Simulation summary

| crystal | space group | system | theory | remark | result |
|---|---|---|---|---|---|
| SnSiO4 | P-421m | (100) surface, 9.1 Å film | SevenNet-0 (machine-learned potential) | - | surface formation energy 0.71 J/m2 |
| triclinic NbSeSBr₂ | No. 2 | sheet, 1L nanosheet | LDA | doubtful: it includes the strain energy of another functional's geometry | heat of formation -1.08 eV atom⁻¹ |